Relaxed structures from a DFT study of the aqueous equilibrium [Mn(H2O)6]²⁺ + C10H12N2O8⁴⁻ ⇌ [Mn(C10H12N2O8)(H2O)]²⁻ + 5 H2O; ligand, in any protonation state: ethylenediaminetetraacetate

They can include metastable forms and fragments. Learned potentials proposed many of the starting structures.

A dissolved species (10 C, 12 H, 1 Mn, 2 N and 8 O atoms, charge -2, sextet), relaxed in B3LYP-D4 in a continuum of water:
33
pbc="F F F"
Mn 0.067 1.497 -0.021
O -1.669 1.315 1.273
C -2.561 0.451 0.998
O -3.553 0.201 1.718
C -2.452 -0.301 -0.335
N -1.127 -0.279 -0.974
C -1.2 0.081 -2.392
C -1.385 1.592 -2.612
O -0.975 2.377 -1.691
O -1.884 1.97 -3.692
C -0.339 -1.495 -0.697
C 0.209 -1.503 0.727
N 1.099 -0.355 0.98
C 1.198 0.032 2.39
C 1.516 1.526 2.573
O 1.185 2.32 1.629
O 2.04 1.886 3.648
C 2.42 -0.505 0.35
C 2.598 0.201 -1.001
O 1.778 1.125 -1.307
O 3.572 -0.144 -1.705
H -2.805 -1.336 -0.188
H -3.185 0.186 -0.998
H -1.997 -0.464 -2.927
H -0.246 -0.179 -2.876
H 0.488 -1.539 -1.419
H -0.948 -2.405 -0.849
H -0.619 -1.46 1.447
H 0.737 -2.459 0.9
H 0.223 -0.13 2.873
H 1.942 -0.568 2.943
H 2.683 -1.57 0.23
H 3.189 -0.067 1.005

A dissolved species (10 C, 14 H, 1 Mn, 2 N and 9 O atoms, charge -2, sextet), relaxed in B3LYP-D4 in a continuum of water:
36
pbc="F F F"
Mn 0.061 1.284 0.02
O -1.66 1.012 1.291
C -2.558 0.161 0.992
O -3.536 -0.119 1.72
C -2.483 -0.521 -0.381
N -1.161 -0.526 -1.023
C -1.241 -0.19 -2.445
C -1.431 1.312 -2.684
O -1.047 2.1 -1.765
O -1.91 1.675 -3.784
C -0.417 -1.771 -0.774
C 0.109 -1.847 0.651
N 1.025 -0.737 0.959
C 1.157 -0.496 2.395
C 1.597 0.937 2.711
O 1.358 1.821 1.83
O 2.124 1.159 3.826
C 2.333 -0.887 0.306
C 2.521 -0.121 -1.011
O 1.752 0.865 -1.251
O 3.461 -0.479 -1.754
H -2.887 -1.544 -0.291
H -3.191 0.039 -1.012
H -2.037 -0.749 -2.969
H -0.288 -0.455 -2.927
H 0.419 -1.818 -1.485
H -1.051 -2.658 -0.967
H -0.727 -1.808 1.363
H 0.606 -2.824 0.796
H 0.172 -0.624 2.87
H 1.847 -1.209 2.883
H 2.573 -1.95 0.132
H 3.12 -0.497 0.971
O 0.126 3.628 0.302
H 0.429 4.146 -0.459
H 0.835 3.69 0.965

A dissolved species (10 C, 16 H, 1 Mn, 2 N and 10 O atoms, charge -2, sextet), relaxed in B3LYP-D4 in a continuum of water:
39
pbc="F F F"
Mn -0.906 -0.713 -0.484
O -1.64 -1.405 1.504
C -0.831 -1.967 2.309
O -1.154 -2.496 3.394
C 0.635 -2.04 1.872
N 0.999 -0.977 0.93
C 2.11 -1.384 0.068
C 1.646 -2.306 -1.063
O 0.416 -2.251 -1.382
O 2.5 -3.025 -1.628
C 1.239 0.292 1.636
C 1.163 1.492 0.704
N -0.11 1.551 -0.044
C -1.207 2.023 0.818
C -2.595 1.681 0.267
O -2.694 0.604 -0.401
O -3.548 2.445 0.54
C 0.009 2.472 -1.192
C 1.131 2.123 -2.188
O 1.142 0.959 -2.693
O 1.956 3.026 -2.466
H 1.293 -2.046 2.759
H 0.754 -3.018 1.378
H 2.923 -1.868 0.637
H 2.541 -0.498 -0.42
H 2.225 0.288 2.136
H 0.486 0.381 2.431
H 1.319 2.417 1.289
H 1.983 1.442 -0.023
H -1.142 1.522 1.796
H -1.133 3.109 1.001
H -0.942 2.466 -1.746
H 0.178 3.501 -0.828
O -1.151 -0.264 -2.731
O -2.564 -2.368 -1.003
H -2.765 -2.672 -0.102
H -1.833 0.418 -2.823
H -2.158 -3.135 -1.436
H -0.276 0.223 -2.817

A dissolved species (10 C, 12 H, 1 Mn, 2 N and 8 O atoms, charge -2, sextet), relaxed in B3LYP-D4 in a continuum of water:
33
pbc="F F F"
Mn 1.133 -0.011 0.933
O 3.254 2.212 -1.908
C 2.526 1.419 -1.275
O 2.813 0.919 -0.137
C 1.167 1.038 -1.887
N 0.662 -0.222 -1.335
C 1.41 -1.38 -1.842
C 1.692 -2.444 -0.775
O 1.694 -2.066 0.441
O 1.954 -3.604 -1.159
C -0.794 -0.413 -1.469
C -1.59 0.44 -0.489
N -1.179 0.227 0.911
C -1.639 -1.033 1.498
C -0.781 -1.439 2.709
O -1.27 -2.239 3.534
O 0.396 -0.952 2.778
C -1.518 1.38 1.755
C -0.407 2.433 1.83
O 0.783 2.044 1.595
O -0.722 3.595 2.166
H 0.473 1.854 -1.637
H 1.253 1.008 -2.988
H 0.905 -1.844 -2.706
H 2.399 -1.053 -2.196
H -1.132 -0.192 -2.498
H -1.002 -1.477 -1.289
H -2.668 0.234 -0.624
H -1.441 1.505 -0.717
H -2.702 -0.994 1.795
H -1.537 -1.843 0.759
H -1.673 1.044 2.792
H -2.461 1.855 1.436

A dissolved species (10 C, 14 H, 1 Mn, 2 N and 9 O atoms, charge -2, sextet), relaxed in B3LYP-D4 in a continuum of water:
36
pbc="F F F"
Mn 0.132 1.279 -0.064
O -1.6 1.105 1.213
C -2.51 0.254 0.954
O -3.487 0.015 1.698
C -2.451 -0.486 -0.39
N -1.134 -0.53 -1.042
C -1.22 -0.229 -2.47
C -1.394 1.27 -2.742
O -0.976 2.073 -1.851
O -1.895 1.614 -3.838
C -0.409 -1.781 -0.765
C 0.111 -1.833 0.663
N 1.04 -0.729 0.954
C 1.154 -0.45 2.385
C 1.604 0.987 2.672
O 1.405 1.846 1.757
O 2.099 1.235 3.795
C 2.356 -0.918 0.326
C 2.564 -0.215 -1.022
O 1.818 0.777 -1.306
O 3.498 -0.626 -1.746
H -2.863 -1.5 -0.253
H -3.16 0.052 -1.039
H -2.026 -0.791 -2.975
H -0.273 -0.517 -2.953
H 0.428 -1.855 -1.473
H -1.055 -2.662 -0.941
H -0.728 -1.768 1.369
H 0.595 -2.814 0.831
H 0.161 -0.556 2.849
H 1.83 -1.156 2.902
H 2.591 -1.989 0.206
H 3.135 -0.501 0.983
O 0.374 3.644 0.115
H -0.458 4.136 0.186
H 0.743 3.616 1.016

A dissolved species (10 C, 16 H, 1 Mn, 2 N and 10 O atoms, charge -2, sextet), relaxed in B3LYP-D4 in a continuum of water:
39
pbc="F F F"
Mn -0.995 0.226 0.78
O -2.749 -0.822 -0.166
C -2.731 -1.016 -1.423
O -3.713 -1.381 -2.104
C -1.413 -0.716 -2.142
N -0.235 -0.898 -1.28
C 0.031 -2.352 -1.188
C 1.272 -2.773 -0.38
O 2.269 -3.187 -1.017
O 1.215 -2.712 0.888
C 0.926 -0.134 -1.783
C 1.871 0.288 -0.664
N 1.195 1.101 0.363
C 0.971 2.486 -0.083
C -0.401 2.768 -0.707
O -1.365 1.998 -0.394
O -0.507 3.773 -1.444
C 1.889 1.057 1.653
C 0.969 1.422 2.822
O -0.28 1.268 2.643
O 1.499 1.807 3.89
H -1.347 -1.324 -3.061
H -1.471 0.339 -2.447
H -0.847 -2.828 -0.727
H 0.145 -2.761 -2.208
H 1.491 -0.714 -2.534
H 0.549 0.759 -2.299
H 2.297 -0.59 -0.168
H 2.717 0.844 -1.11
H 1.028 3.161 0.785
H 1.758 2.809 -0.784
H 2.225 0.025 1.838
H 2.786 1.701 1.672
O -0.786 -1.594 2.046
O -3.071 0.796 1.948
H -0.01 -2.091 1.622
H -0.483 -1.342 2.931
H -3.572 0.177 1.387
H -3.128 0.43 2.844

A dissolved species with 12 outer waters (10 C, 38 H, 1 Mn, 2 N and 21 O atoms, charge -2, sextet), relaxed in B3LYP-D4 in a continuum of water:
72
pbc="F F F"
Mn 0.817 0.734 -0.348
O -0.719 0.154 1.039
C -1.471 -0.839 0.822
O -2.367 -1.21 1.627
C -1.338 -1.605 -0.492
N -0.17 -1.266 -1.321
C -0.557 -0.899 -2.684
C -1.174 0.496 -2.738
O -0.835 1.314 -1.834
O -1.96 0.766 -3.683
C 0.872 -2.305 -1.299
C 1.546 -2.394 0.06
N 2.161 -1.121 0.482
C 2.202 -0.992 1.939
C 2.102 0.448 2.433
O 1.906 1.363 1.58
O 2.177 0.634 3.676
C 3.474 -0.897 -0.135
C 3.433 -0.206 -1.5
O 2.439 0.553 -1.747
O 4.393 -0.371 -2.283
H -1.369 -2.683 -0.264
H -2.268 -1.392 -1.044
H -1.248 -1.629 -3.138
H 0.343 -0.863 -3.316
H 1.604 -2.068 -2.081
H 0.449 -3.298 -1.546
H 0.801 -2.677 0.816
H 2.297 -3.205 0.034
H 1.336 -1.513 2.368
H 3.1 -1.457 2.383
H 4.044 -1.837 -0.222
H 4.063 -0.222 0.505
O 0.895 3.013 -0.573
H 0.118 3.242 -1.106
H 0.77 3.457 0.302
O -3.084 2.452 -0.624
H -3.584 2.539 -1.465
H -2.229 2.076 -0.928
O -4.048 2.471 -3.258
H -3.885 3.323 -3.69
H -3.252 1.92 -3.47
O -1.447 -1.04 4.334
H -1.757 -1.051 3.403
H -1.125 -0.122 4.49
O -1.591 2.276 2.487
H -1.245 1.496 1.986
H -2.559 2.168 2.409
O -4.103 1.178 1.603
H -3.62 0.332 1.672
H -3.79 1.571 0.751
O 6.509 -2.005 -1.708
H 5.739 -1.414 -1.903
H 7.174 -1.77 -2.371
O 1.248 -1.614 5.15
H 1.67 -0.857 4.688
H 0.319 -1.574 4.842
O 0.733 3.77 2.052
H -0.179 3.467 2.24
H 1.252 2.928 2.077
O -2.807 -1.093 -5.504
H -3.372 -0.585 -6.104
H -2.486 -0.431 -4.842
O 1.829 1.646 -4.169
H 2.116 1.242 -3.314
H 2.632 1.674 -4.708
O -0.304 1.487 4.779
H 0.587 1.291 4.419
H -0.791 1.887 4.021
O -4.094 -3.257 1.06
H -3.468 -2.516 1.253
H -4.857 -3.088 1.632

A dissolved species with 12 outer waters (10 C, 38 H, 1 Mn, 2 N and 21 O atoms, charge -2, sextet), relaxed in B3LYP-D4 in a continuum of water:
72
pbc="F F F"
Mn -0.118 0.952 0.099
O -1.794 0.346 1.31
C -2.428 -0.728 1.059
O -3.256 -1.241 1.849
C -2.221 -1.394 -0.3
N -0.932 -1.118 -0.952
C -1.092 -0.836 -2.377
C -1.62 0.571 -2.633
O -1.45 1.427 -1.71
O -2.152 0.823 -3.74
C 0.054 -2.185 -0.712
C 0.548 -2.187 0.723
N 1.174 -0.908 1.102
C 1.177 -0.712 2.55
C 1.194 0.756 2.952
O 0.919 1.617 2.065
O 1.424 1.021 4.161
C 2.514 -0.752 0.524
C 2.553 -0.074 -0.845
O 1.638 0.758 -1.129
O 3.523 -0.34 -1.597
H -2.395 -2.478 -0.198
H -3.04 -1.004 -0.925
H -1.739 -1.573 -2.885
H -0.106 -0.881 -2.864
H 0.894 -2.037 -1.405
H -0.375 -3.178 -0.941
H -0.292 -2.37 1.407
H 1.254 -3.027 0.856
H 0.247 -1.122 2.97
H 2.011 -1.236 3.051
H 3.044 -1.717 0.461
H 3.117 -0.099 1.174
O -0.097 3.233 0.011
H -0.679 3.66 -0.656
H -0.312 3.649 0.873
O -2.196 -1.692 4.438
H -2.575 -1.467 3.563
H -1.82 -0.846 4.771
O 3.578 0.162 -4.252
H 3.579 0.047 -3.263
H 4.412 0.61 -4.458
O -2.402 -1.069 -5.689
H -2.636 -0.561 -6.48
H -2.303 -0.389 -4.974
O 1.184 3.612 5.117
H 0.572 3.974 4.447
H 1.32 2.69 4.792
O -0.429 3.856 2.722
H -1.282 3.422 2.942
H 0.17 3.076 2.599
O 1.391 1.905 -3.646
H 1.433 1.543 -2.732
H 2.115 1.419 -4.088
O -1.836 4.039 -2.012
H -1.366 4.357 -2.797
H -1.792 3.046 -2.065
O 3.845 -3.076 -2.221
H 3.781 -2.153 -1.897
H 3.743 -2.981 -3.193
O -2.51 2.074 3.255
H -2.325 1.406 2.542
H -3.473 2.167 3.29
O 3.517 -2.5 -4.976
H 3.574 -1.527 -4.809
H 4.307 -2.711 -5.496
O -1.198 0.778 5.336
H -0.264 0.842 5.054
H -1.687 1.306 4.663
O -3.946 -3.895 1.751
H -3.97 -4.141 2.688
H -3.699 -2.939 1.753
